At the HISS level, Ti on Si's site with added H near the interface of nitrided SiO2 on the polar faces of 4H-SiC (nitrided SiO₂/4H-SiC interface 1 (Si face, (0001)), 3.1 Å into the 4H-SiC) (remark: one site in one model; its depth differs with its charge; not checked against measurements) shows a defect level (+1/-1) above EV of 4H-SiC of 1.88 eV and a defect level (-1/-2) above EV of 4H-SiC of 3.13 eV.